Simulation summary

crystal & space group & system & functional & work function φ [eV] \\
\hline
Mg$_2$Sc$_3$ & P4/mmm & (001)-oriented surface, top layer Sc, then Sc and Sc & DFT-r2SCAN & 2.9 \\
double perovskite OsCuSr$_2$O$_6$ & - & (101)-oriented surface, top layer Cu, then O & DFT-r2SCAN & 4.0 \\
Cu3GaV4O14 & P1 & (01-1) surface, ending in 3 O over Cu, O and Ga & r²SCAN+U & 5.7 \\
GaHf$_2$Sb$_3$ & P$\bar{4}$m2 & (101)-oriented surface, top layer Sb, then Ga & DFT-r2SCAN & 4.7 \\